Task: estimate the mTASK result for Rb4AuHCl2 (space group P2/m).
Answer: theoretical smallest direct gap 5.094 eV

Q: What does DSH+SOC give for monoclinic CsRb5Au2Br4 (space group #12)?
A: The theoretical smallest direct gap is 4.763 eV.

Q: What does v2-sregTM give for half-Heusler NbIrSn?
A: The theoretical smallest direct gap is 1.180 eV.

Q: What does HSE06 give for cubic gold(I) sulfide (Au2S) (space group #224) (+0.8% uniaxial strain parallel to [111])?
A: The theoretical smallest direct gap is 3.005 eV, the energy relative to the unstrained cell is 0.111 meV/atom and the uniaxial stress, positive in tension is 0.183 GPa.

Q: What does TASK give for In2Ga2STe3 (space group P3m1) (+3% biaxial strain in the (0001) plane)?
A: The theoretical smallest direct gap is 0.859 eV.

Task: estimate the evGW@r2SCAN result for tetragonal Na2InGaS4 (space group #82).
Answer: theoretical smallest direct gap 4.424 eV

Q: What does WC give for InAl2N3 (space group Cmc21)?
A: The theoretical smallest direct gap is 2.172 eV.

Task: estimate the HISS result for trigonal LaPtBiO6 (space group #149).
Answer: theoretical smallest direct gap 4.476 eV, hole mass (harmonic mean over directions) 1.984 m_e, shear modulus (Hill average) 58.76 GPa, Young's modulus (Hill average) 156.1 GPa, elastic constant C11 265.9 GPa and elastic constant C12 141.6 GPa

Task: estimate the HSE06 result for tetragonal copper aluminum diselenide (CuAlSe2) (space group #84).
Answer: theoretical smallest direct gap 4.096 eV
Experimentally, CuAlSe2 (I-42d) has a band gap of 2.67 eV (direct).

Q: What does HSE06 give for cubic Rb4Ta3NbO12 (space group #229)?
A: The theoretical smallest direct gap is 3.258 eV.

Task: estimate the HSE06 result for trigonal CsK2Cl3 (space group #164).
Answer: theoretical smallest direct gap 6.284 eV

Task: estimate the Hartree-Fock result for tetragonal BaScGaTe4 (space group #111).
Answer: theoretical smallest direct gap 7.895 eV

Task: estimate the LDA result for rhombohedral B7NAs6 (space group #146).
Answer: theoretical smallest direct gap 2.464 eV

Task: estimate the HSE06 result for monoclinic Be2Zn3CdSe2Te4 (space group #5) (+1% uniaxial strain parallel to [100]).
Answer: theoretical smallest direct gap 2.154 eV, energy relative to the unstrained cell 0.410 meV/atom and uniaxial stress, positive in tension 0.519 GPa

Task: estimate the HSE06 result for orthorhombic MgNiTh2N4 (space group #25) ([001], [100] shear strain component = +4.5%) (remark: doubtful).
Answer: theoretical smallest direct gap 0.900 eV

Task: estimate the GW (G0W0 from PBEsol) result for orthorhombic Li2CaGeSe2S2 (space group #42).
Answer: theoretical smallest direct gap 3.043 eV